Simulation summary

| formula | symmetry | case | theory | remark | result | observed |
|---|---|---|---|---|---|---|
| MgLa2O4 | Cmce | - | HSE06 | - | lattice parameter along the a axis 5.503 Å; length of lattice vector b 12.41 Å; c-axis lattice parameter 5.612 Å; density 6.345 g/cm³; ⟨d_NN⟩ 2.150 Å; shortest interatomic distance d_min 1.974 Å | - |
| FeMn2CoNi8 | P-31m | - | HSE12s | doubtful: the cell isn't fully relaxed | total magnetic moment per atom 1.84 μB/atom | - |
| Ag2In(001) surface | Cmcm | thickness t = 9.6 Å | HSE06 | doubtful: it includes the strain energy of another functional's geometry | surface energy γ 0.60 J m⁻² | - |
| CaMg2Al2N4 | Cm | point defect v_Al× (site 2 of 2), 27 atoms per supercell | mTASK | - | total magnetic moment per cell 3 μ_B; maximum site-projected spin moment 0.579 μ_B | - |
| NbSe4(100) surface | P4/mcc | thickness t = 5.9 Å | PBEsol | - | computed E_g 0.00 eV | - |
| BaVAs2O8 | C2/m | - | PBEsol | - | formation energy -1.94 eV atom⁻¹ | - |
| NbAuAl(11-20) surface | P6_3/mmc | thickness t = 8.8 Å | MVS | - | average DOS within approximately ±0.2 eV of the Fermi level 0.664 states/eV per atom | - |
| Ca2MnI6 | R-3 | freestanding sheet, 1L nanosheet | HISS | - | E_vac − E_VBM 7.44 eV | - |
| delta′-NbN | P63/mmc | B substituting for N, 1 in 18 | HSE06 | - | average DOS within approximately ±0.4 eV of the Fermi level 0.209 states/eV per atom | - |
| α-PbO2-type GeO2 | - | point defect Na_Ge, on 1 of 16 sublattice sites | r2SCAN+D3(BJ)-ATM | - | total magnetic moment per cell 3 μ_B; maximum site-projected spin moment 0.580 μ_B | - |
| AgBS2 | P2_1 | - | PET-OMat-S (machine-learned potential) | without LO-TO splitting | highest optical phonon frequency at Γ 891 cm⁻¹ | - |
| TiTa2Ru5Al2 | P4/mmm | (101) surface, 12.1 Å film | PBEsol | - | surface energy γ 3.19 J m⁻² | - |
| ZrTiTe4 | P2/m | point defect Ge_Te (next to 1 Ti and 2 Zr), on 1 of 16 sublattice sites | LDA | - | average DOS within approximately ±0.4 eV of the Fermi level 0.470 states/eV per atom | - |
| o-HfO2 | Pca2_1 | point defect Mg_Hf, on 1 of 8 sublattice sites | HSE06 | - | computed maximum gap around the Fermi energy 4.109 eV; computed gap between the highest occupied and lowest unoccupied levels 1.395 eV; total magnetic moment per cell 2 μ_B; maximum site-projected spin moment 0.662 μ_B | undoped HfO2 (phase not stated): band gap = 5.8 eV (approximate value) |
| Sc4RuZn(101) surface | P4/mmm | thickness t = 12.4 Å | r2SCAN+D3(BJ) | - | surface energy γ 1.88 J m⁻² | - |
| Ti5Te4 | I4/m | point defect Co_Ti (12-fold site), with 10% cobalt | PBEsol | doubtful: the cells may differ in a second way, such as a distortion that only some of them made, so their differences needn't come from the stated change | mean dopant-site bond length (CN = 12) 2.858 Å | - |
| TiVSn2S8 | P2/m | freestanding sheet, 2L | LDA | - | total magnetic moment per atom 0.04 μB/atom | - |
| PtPdGe4 | R-3m | point defect Pd_Pt×, 24 atoms per supercell | r2SCAN | - | average DOS within approximately ±0.4 eV of the Fermi level 0.369 states/eV per atom | - |
| RaCa2Sb2 | P-3m1 | point defect Sn_Sb, on 1 of 12 sublattice sites | r2SCAN | - | computed maximum gap around the Fermi energy 0.809 eV; computed gap between the highest occupied and lowest unoccupied levels 0.357 eV | - |
| Mo2SSeTe2 | - | point defect v_Mo× (next to 1 S, 2 Se and 3 Te) in a sheet, 36 atoms per supercell | r2SCAN | doubtful | electron affinity 4.81 eV | - |
| wurtzite-derived Mg2SbN3 | Cmc21 | (100) surface, 10.3 Å film | r2SCAN+SOC | doubtful: it includes the strain energy of another functional's geometry | surface energy γ 1.41 J m⁻² | - |
| La3Rh2In3(10-10) surface | P-62m | thickness t = 19.8 Å | HSE06 | - | computed E_g 0.00 eV | - |
| Ti2Pd | - | (101) film, about 12 Å thick | HISS | - | computed E_g 0.00 eV | - |
| Ti5Rh3 | Im-3m | - | r2SCAN+SOC | - | average DOS within approximately ±0.4 eV of the Fermi level 1.044 states/eV per atom | - |